Ba2AuTe3 (Cmcm) / r2SCAN+rVV10 / plasma frequency 1.61 eV / rms Fermi velocity 2.93 ×10⁵ m/s / resistivity times mean free path 56.3 ×10⁻¹⁶ Ω m² / lowest plasma frequency 1.01 eV / highest plasma frequency 2.35 eV / resistivity times mean free path along best axis 27.2 ×10⁻¹⁶ Ω m²
Ca3Pd7Si4 (C2/m) / r²SCAN / plasma frequency 3.08 eV / rms Fermi velocity 3.87 ×10⁵ m/s / resistivity times mean free path 21.9 ×10⁻¹⁶ Ω m² / lowest plasma frequency 2.57 eV / highest plasma frequency 3.59 eV / resistivity times mean free path along best axis 17.0 ×10⁻¹⁶ Ω m²
Ba3BiRh2O9 (P-3m1) / r²SCAN / plasma frequency 0.97 eV / rms Fermi velocity 1.60 ×10⁵ m/s / resistivity times mean free path 90.1 ×10⁻¹⁶ Ω m² / lowest plasma frequency 0.66 eV / highest plasma frequency 1.10 eV / resistivity times mean free path along best axis 74.9 ×10⁻¹⁶ Ω m²
VCu4Au5 (P4/mmm) / r²SCAN / plasma frequency 5.03 eV / rms Fermi velocity 6.17 ×10⁵ m/s / resistivity times mean free path 13.3 ×10⁻¹⁶ Ω m² / lowest plasma frequency 3.71 eV / highest plasma frequency 5.58 eV / resistivity times mean free path along best axis 11.3 ×10⁻¹⁶ Ω m²